Calculated properties

LAK on r2SCAN geometries run on low-density a-InGaZnO4 (ρ = 5.24 g/cm³), O atom (bonded to 1 Ga and 3 Zn; 3.49 Å from the defect) at interstitial H (charge +1; as a hydroxyl; nearest metals Ga at 2.3 Å, Zn at 2.6 Å, In at 2.6 Å, Zn at 3.1 Å and Zn at 3.4 Å) (remark: such values missed their lab check; a learned potential made the glass) finished: nuclear quadrupole coupling constant C_Q of ¹⁷O = 2.57 MHz